Calculated properties

We ran r²SCAN+rVV10 on C<sub>14</sub>H<sub>18</sub>HgI<sub>2</sub>N<sub>2</sub> in P-1 and found that its calculated band gap is 3.38 eV.